First-principles data

r2SCAN run on amorphous ternary oxide containing gallium and zinc in a mole ratio of 1 to 2, Zn atom (bonded to 4 O; 2.42 Å from the defect) at an O vacancy holding two H (charge +2; as one H on metal and a hydroxyl; the missing O was bonded to 1 Ga and 3 Zn; nearest metals Zn at 1.7 Å, Zn at 2.0 Å, Zn at 2.9 Å, Ga at 3.0 Å and Zn at 3.1 Å) (remark: such values missed their lab check; a learned potential made the glass; includes a lasting rearrangement of the glass) finished: electric quadrupole interaction constant C_Q(⁶⁷Zn) = 39.2 MHz, quadrupolar asymmetry parameter η_Q = 0.29
HSE06 on r²SCAN geometries run on amorphous ternary oxide containing gallium and zinc in a mole ratio of 1 to 5, Zn atom (bonded to 4 O; 3.48 Å from the defect) at an O vacancy (charge +2; the missing O was bonded to 1 Ga and 2 Zn; nearest metals Zn at 1.8 Å, Zn at 1.8 Å, Ga at 2.9 Å, Zn at 3.1 Å and Zn at 3.5 Å) (remark: such values missed their lab check; a learned potential made the glass) finished: electric quadrupole interaction constant C_Q(⁶⁷Zn) = 20.4 MHz
r2SCAN run on amorphous ternary oxide containing indium and zinc in a mole ratio of 1 to 2, Zn atom (bonded to 4 O and 1 H; to 4 O without the defect; 1.96 Å from the defect) at interstitial H (charge -1; as H on metal; nearest metals Zn at 1.7 Å, Zn at 2.0 Å, In at 2.0 Å, In at 2.8 Å and Zn at 3.3 Å) (remark: such values missed their lab check; a learned potential made the glass; it may ionize in a larger cell; usually not the lowest form at this charge) finished: electric quadrupole interaction constant C_Q(⁶⁷Zn) = -18.5 MHz, quadrupolar asymmetry parameter η_Q = 0.55
HSE06 on r²SCAN geometries run on amorphous ternary oxide containing indium and zinc in a mole ratio of 1 to 5, Zn atom (bonded to 4 O; 3.45 Å from the defect) at an O vacancy holding two H (charge +2; as one H on metal and a hydroxyl; the missing O was bonded to 4 Zn; nearest metals Zn at 1.9 Å, Zn at 2.0 Å, Zn at 2.2 Å, Zn at 2.4 Å and Zn at 2.7 Å) (remark: such values missed their lab check; a learned potential made the glass; the sign means little, as η is near 1) finished: electric quadrupole interaction constant C_Q(⁶⁷Zn) = 22.2 MHz
HSE06 on r²SCAN geometries run on amorphous In-Ga-Zn-O (In:Ga:Zn = 2:1:3), Zn atom (bonded to 4 O at 1.94 to 2.05 Å), defect-free, melt-quenched sample 6 (remark: such values missed their lab check; a learned potential made the glass) finished: electric quadrupole interaction constant C_Q(⁶⁷Zn) = 23.8 MHz
HSE06 on r²SCAN geometries run on amorphous In-Ga-Zn-O (In:Ga:Zn = 2:1:1), Zn atom (bonded to 4 O; 3.96 Å from the defect) at an O vacancy with one H 2.2 Å away (charge -1; as H on metal; the missing O was bonded to 1 In and 2 Ga; the metals nearest to the vacant site are Ga at 1.0 Å, Ga at 1.8 Å, In at 2.7 Å, In at 3.0 Å and Zn at 3.4 Å) (remark: such values missed their lab check; a learned potential made the glass; metals trap two of the electrons, and in HSE06 such forms are almost never as stable as charge +1; the sign means little, as η is near 1) finished: electric quadrupole interaction constant C_Q(⁶⁷Zn) = -20.4 MHz
LAK on r²SCAN geometries run on amorphous ternary oxide containing indium and zinc in a mole ratio of 1 to 3, Zn atom (bonded to 4 O; 3.67 Å from the defect) at an O vacancy (charge 0; the missing O was bonded to 2 In and 2 Zn; nearest metals Zn at 1.8 Å, In at 2.2 Å, In at 2.2 Å, Zn at 2.4 Å and Zn at 3.1 Å) (remark: such values missed their lab check; a learned potential made the glass; it may ionize in a larger cell) finished: electric quadrupole interaction constant C_Q(⁶⁷Zn) = -19.4 MHz
r2SCAN run on amorphous ternary oxide containing gallium and zinc in a mole ratio of 1 to 1, Zn atom (bonded to 4 O; 2.89 Å from the defect) at interstitial H (charge -1; as a hydroxyl; nearest metals Ga at 2.3 Å, Zn at 2.4 Å, Zn at 2.6 Å, Zn at 2.7 Å and Zn at 2.9 Å) (remark: such values missed their lab check; a learned potential made the glass; metals trap two of the electrons) finished: electric quadrupole interaction constant C_Q(⁶⁷Zn) = 26.8 MHz, quadrupolar asymmetry parameter η_Q = 0.81
r2SCAN run on amorphous ternary oxide containing indium and zinc in a mole ratio of 2 to 1, Zn atom (bonded to 4 O; 3.34 Å from the defect) at an O vacancy holding two H (charge 0; as two H on metals; the missing O was bonded to 4 In; nearest metals In at 2.1 Å, In at 2.3 Å, In at 2.4 Å, In at 2.8 Å and Zn at 3.7 Å) (remark: such values missed their lab check; a learned potential made the glass) finished: electric quadrupole interaction constant C_Q(⁶⁷Zn) = -22.4 MHz, quadrupolar asymmetry parameter η_Q = 0.14
LAK on r²SCAN geometries run on amorphous Ga-Zn oxide (Ga:Zn = 2:1), Zn atom (bonded to 4 O and 1 H; to 4 O without the defect; 2.19 Å from the defect) at an O vacancy with one H 2.3 Å away (charge -1; as H on metal; the missing O was bonded to 2 Ga and 1 Zn; the metals nearest to the vacant site are Zn at 1.2 Å, Ga at 1.7 Å, Ga at 2.5 Å, Ga at 3.0 Å and Ga at 3.1 Å) (remark: such values missed their lab check; a learned potential made the glass; metals trap two of the electrons) finished: electric quadrupole interaction constant C_Q(⁶⁷Zn) = -19.5 MHz
HSE06 on r²SCAN geometries run on a-InGaZnO4 obtained at a quenching rate of 3 K ps⁻¹, Zn atom (bonded to 5 O and 1 H; to 4 O without the defect; 2.05 Å from the defect) at an O vacancy holding two H (charge 0; as two H on metals; the missing O was bonded to 2 In and 2 Zn; nearest metals In at 2.0 Å, Zn at 2.0 Å, Zn at 2.2 Å, In at 2.7 Å and Ga at 3.3 Å) (remark: such values missed their lab check; a learned potential made the glass) finished: electric quadrupole interaction constant C_Q(⁶⁷Zn) = 26.9 MHz
HSE06 on r²SCAN geometries run on amorphous In-Ga-Zn-O (In:Ga:Zn = 4:1:1), Zn atom (neighbours O at 1.89, 2.00, 2.02 and 2.06 Å; nearest metal In at 2.98 Å; 3.1 Å from the defect) at an O vacancy (charge +2; the missing O was bonded to 2 In and 1 Ga; nearest metals In at 2.0 Å, Ga at 2.1 Å, In at 2.7 Å, Zn at 3.1 Å and Ga at 3.1 Å) (remark: such values missed their lab check; a learned potential made the glass) finished: electric quadrupole interaction constant C_Q(⁶⁷Zn) = 31.2 MHz, quadrupolar asymmetry parameter η_Q = 0.31
r2SCAN run on amorphous In-Ga-Zn-O (In:Ga:Zn = 1:3:6), Zn atom (bonded to 5 O at 1.96 to 2.33 Å), defect-free, melt-quenched sample 5 (remark: such values missed their lab check; a learned potential made the glass) finished: electric quadrupole interaction constant C_Q(⁶⁷Zn) = 11.7 MHz, quadrupolar asymmetry parameter η_Q = 0.32
HSE06 on r²SCAN geometries run on amorphous In-Ga-Zn-O (In:Ga:Zn = 1:1:4), Zn atom (bonded to 4 O; to 5 O without the defect; 2.48 Å from the defect) at an O vacancy (charge +2; the missing O was bonded to 1 Ga and 3 Zn; nearest metals Ga at 1.8 Å, Zn at 2.0 Å, Zn at 2.3 Å, Zn at 2.5 Å and Ga at 2.9 Å) (remark: such values missed their lab check; a learned potential made the glass; the sign means little, as η is near 1) finished: electric quadrupole interaction constant C_Q(⁶⁷Zn) = -23.9 MHz
HSE06 on r²SCAN geometries run on amorphous In-Ga-Zn oxide (In:Ga:Zn = 1:1:2), Zn atom (bonded to 3 O; to 4 O without the defect; 1.92 Å from the defect) at an O vacancy (charge 0; the missing O was bonded to 1 In, 1 Ga and 2 Zn; nearest metals Zn at 1.8 Å, In at 1.9 Å, Zn at 1.9 Å, Ga at 2.5 Å and Zn at 3.4 Å) (remark: such values missed their lab check; a learned potential made the glass) finished: electric quadrupole interaction constant C_Q(⁶⁷Zn) = -19.7 MHz